amorphous multicomponent oxide with In, Ga and Zn cations in a mole ratio of 2:1:1, In atom (with a share of the trapped electrons; neighbours O at 2.16, 2.18, 2.22 and 2.26 Å; nearest metal In at 2.80 Å; 3.87 Å from the defect) at interstitial H (charge -1; as a hydroxyl; nearest metals In at 2.6 Å, In at 2.7 Å, Zn at 2.8 Å, Ga at 2.8 Å and Zn at 3.2 Å) by r2SCAN (remark: a learned potential made the glass; it may ionize in a larger cell; metals trap two of the electrons, and in HSE06 such forms are almost never as stable as charge +1) => change in s-orbital occupation in the atomic sphere relative to the same atom in the defect-free structure 0.07
low-density a-InGaZnO4 model with ρ = 4.75 g·cm⁻³, In atom (with a share of the trapped electrons; neighbours O at 2.10, 2.23, 2.31, 2.43 and 2.45 Å; nearest metal In at 2.81 Å; 2.02 Å from the defect) at an O vacancy (charge 0; the missing O was bonded to 3 In and 1 Ga; nearest metals In at 2.0 Å, Ga at 2.0 Å, In at 2.2 Å, In at 2.5 Å and Zn at 3.5 Å) by r2SCAN (remark: a learned potential made the glass) => change in s-orbital occupation in the atomic sphere relative to the same atom in the defect-free structure 0.08